Simulation summary

compound & space group & functional & transverse wave speed c$_T$ in a polycrystalline solid [km/s] & Debye temperature derived from elastic moduli [K] \\
\hline
Ag$_2$Au$_7$Cu & C2 & EAM (force field) & 1.413 & 187.3 \\